formula & method & result \\
\hline
phosphorus substituted for silicon at site 5 (next to 1 Ti and 4 Si) in atomic layer 1 of wide sample 6 of an amorphous Ti0.50Si0.50 contact on silicon & r²SCAN (VASP, relaxed, force limit: 0.01) & ΔE_seg (bulk reference) -0.443 eV; shift in the Schottky barrier for electrons -0.0545 eV; extra volume due to the impurity atom -3.98 Å³ \\
As_Si at the a-Ni0.50Si0.50/Si contact (plane 2, site 3, 4 Si neighbours, sample 4) & HSE06 + spin-orbit coupling & ΔE_seg (bulk reference) -1.01 eV; shift in the Schottky barrier for electrons -0.534 eV \\
substitutional S on Si site 2 (1 Ti and 4 Si neighbors) in layer 2 of the a-Ti0.50Si0.50/Si interface (sample 26) & r²SCAN (VASP, relaxed) & ΔE_seg (bulk reference) -1.33 eV; shift in the Schottky barrier for electrons -0.0784 eV; extra volume due to the impurity atom 4.43 Å³ \\
Sn_Si at the a-Ti0.50Si0.50/Si contact (plane 4, site 6, 4 Si neighbours, wide sample 6) & r²SCAN (VASP, relaxed) & ΔE_seg (bulk reference) -0.08 eV; shift in the Schottky barrier for electrons -0.0146 eV; extra volume due to the impurity atom 7.20 Å³ \\
substitutional Se on Si site 1 (3 Ti and 3 Si neighbors) in layer 1 of the a-Ti0.50Si0.50/Si interface (sample 2) & r²SCAN (VASP, relaxed) & ΔE_seg (bulk reference) -2.23 eV; shift in the Schottky barrier for electrons -0.011 eV; extra volume due to the impurity atom 3.15 Å³ \\
substitutional S on Ge site 1 (1 Ti and 4 Ge neighbors) in layer 1 of the a-Ti0.50Ge0.50/Ge interface (sample 1) & PET-MAD (a learned potential, unrelaxed) & ΔE_seg (bulk reference) -1.45 eV \\
substitutional Ga on Si site 5 (7 Ti and 1 Si neighbors) in the film of the amorphous Ti0.50Si0.50/Si contact (sample 9) & r²SCAN (VASP, relaxed) & ΔE_seg (bulk reference) -0.589 eV; shift in the Schottky barrier for electrons 0.00384 eV; extra volume due to the impurity atom 1.68 Å³ \\
P-doped a-Ti0.50(Si,Ge)0.50 contact on Si0.5Ge0.5 (sample 11, dopant on Si site 1 in the film, next to 2 Ge + 2 Si) & r²SCAN (our DFT code, on VASP's structure) & ΔE_seg (bulk reference) -1.04 eV; shift in the Schottky barrier for electrons -0.114 eV \\
substitutional gallium impurity at the Si0.5Ge0.5/amorphous Ti0.33(Si,Ge)0.67 junction (sample 3, atomic plane 1, germanium site 3, adjacent to 2 titanium, 1 germanium and 2 silicon atoms) & r²SCAN (VASP, relaxed) & ΔE_seg (bulk reference) -0.46 eV; shift in the Schottky barrier for electrons 0.291 eV; extra volume due to the impurity atom 0.323 Å³ \\
C for Si in plane 2 (site 1, with 2 Ge and 2 Si as neighbours) at a contact of amorphous Ti0.50(Si,Ge)0.50 on Si0.5Ge0.5, sample 9 & r²SCAN (our DFT code, on VASP's structure) & ΔE_seg (bulk reference) 0.0171 eV; shift in the Schottky barrier for electrons 0.0279 eV \\
substitutional boron impurity at the Si0.5Ge0.5/amorphous Ti0.62(Si,Ge)0.38 junction (sample 4, atomic plane 1, germanium site 4, adjacent to 5 titanium, 1 germanium and 1 silicon atoms) & HSE06 + spin-orbit coupling & ΔE_seg (bulk reference) -0.587 eV; shift in the Schottky barrier for electrons 0.0641 eV \\
substitutional Sb on Si site 4 (2 Ni and 3 Si neighbors) in layer 2 of the a-Ni0.50Si0.50/Si interface (sample 1) & PET-MAD (a learned potential, unrelaxed) & ΔE_seg (bulk reference) 0.178 eV \\